DFT results

hcp Pt in P63/mmc, (11-20) surface, 9.7 Å film | PBEsol (remark: doubtful) | density of states within about 0.2 eV of the Fermi energy 1.663 states/eV per atom